{"formula": "α-cristobalite SiO2(101) with 4.9 NH2 per nm²", "case": "Cl atom (in Cl3Hf; bonded to Hf; one of 3 alike) of the adsorbed product of the step N-H* + HfCl4 → N-HfCl3* + HCl, coverage 0.61 per nm²", "xc": "r²SCAN ΔSCF on r²SCAN+rVV10 geometries", "remark": "its lab check passed, but had no case like this; one of several forms of this termination; the surface is metastable, as it has a lower form; the product may have lower forms", "Cl 2p3/2 binding energy (referenced to the vacuum level of the adsorbate-free surface, calibrated to one measured line) [eV]": 202.44}
{"formula": "bare NiSi(010), in the setting Pnma, whose b is the shortest axis", "case": "Cl atom (bonded to Si of the surface) of reacted SiHCl3 (split into Cl2HSi (on Ni and Si) and Cl (on Si)), coverage 0.89 per nm²", "xc": "RPBE ΔSCF on r²SCAN+rVV10 geometries", "remark": "its lab check passed, but had no case like this; the thin slab distorts; the surface is metastable, as it has a lower form; other products may be lower", "Cl 2p3/2 core-level binding energy (CLBE, Fermi-level reference, aligned to one measured peak) [eV]": 198.72}
{"formula": "unpassivated silicon (100) in the p(2×2) tilted-dimer structure", "case": "Cl atom (bonded to S, and to Si of the surface; one of 2 alike) of intact adsorbed SOCl2, adsorbate coverage of 0.85 per nm²", "xc": "PBEsol ΔSCF on r²SCAN+rVV10 geometries", "remark": "its lab check passed, but had no case like this; at best metastable, as a reacted form is lower; a bond of the surface opens; less sure, as electrons probably drifted into a level that the hole pulls down", "Cl 2p3/2 binding energy (referenced to the vacuum level of the adsorbate-free surface, calibrated to one measured line) [eV]": 204.23}
{"formula": "clean α-Al2O3(0001) slab", "case": "Cl atom (in Cl4Mo; bonded to Mo, and to Al of the surface; Cl-Mo 2.55 Å, Cl-surface Al 2.23 Å) of the adsorbed product of the step MoCl5 → MoCl4* + Cl*, adsorbate coverage of 0.73 per nm²", "xc": "r²SCAN ΔSCF on r²SCAN+rVV10 geometries", "remark": "its lab check passed, but had no case like this; the product may have lower forms", "Cl 2p3/2 binding energy (referenced to the vacuum level of the adsorbate-free surface, calibrated to one measured line) [eV]": 204.66}
{"formula": "Mo(110) with one threefold-site O atom per two top-layer Mo atoms (2×1 periodicity)", "case": "Cl atom (in Cl3Si; bonded to Si; one of 3 alike) of reacted SiCl4 (split into Cl3Si (on O) and Cl (on Mo)), adsorbate coverage of 0.89 per nm²", "xc": "r²SCAN ΔSCF on r²SCAN+rVV10 geometries", "remark": "its lab check passed, but had no case like this; other products may be lower", "Cl 2p3/2 core-level binding energy (CLBE, Fermi-level reference, aligned to one measured peak) [eV]": 200.30}
{"formula": "Ir(111), with a quarter layer of O in fcc hollows (2×2)", "case": "Cl atom (bonded to H, and to Ir of the surface; donating an H bond to O) of intact adsorbed HCl, coverage 0.98 per nm²", "xc": "r²SCAN ΔSCF on r²SCAN+rVV10 geometries", "remark": "at best metastable, as a reacted form is lower", "Cl 2p3/2 core-level binding energy (CLBE, Fermi-level reference, aligned to one measured peak) [eV]": 200.17}
{"formula": "gaseous chlorosilane (SiH3Cl)", "case": "Cl atom (bonded to Si), isolated-molecule calculation", "xc": "r²SCAN ΔSCF on r²SCAN+rVV10 geometries", "Cl 2p3/2 core-electron binding energy (CEBE) relative to vacuum after calibration to a single measured line [eV]": 206.26, "Cl 2p3/2 binding energy shift relative to Cl bonded to H in gas-phase HCl [eV]": -1.13, "initial-state component of the Cl 2p3/2 binding energy shift with respect to Cl bound to H in gaseous HCl [eV]": -0.29, "screening contribution to the Cl 2p3/2 binding energy shift with respect to Cl bound to H in gaseous HCl [eV]": -0.84}
{"formula": "hydroxylated monoclinic HfO2(-111), with 2.3 terminal OH and 2.3 bridging OH per nm²", "case": "Cl atom (bonded to Ti, and to Hf of the surface; one of 2 alike) of intact adsorbed TiCl4, coverage 0.76 per nm²", "xc": "PBEsol ΔSCF on r²SCAN+rVV10 geometries", "remark": "its lab check passed, but had no case like this; a bond of the surface opens", "Cl 2p3/2 binding energy (referenced to the vacuum level of the adsorbate-free surface, calibrated to one measured line) [eV]": 203.88}